Calculated properties

Q: What does DFT-r2SCAN give for SrCa(TeO3)2 in P21/c?
A: The enthalpy of formation is -2.09 eV atom⁻¹.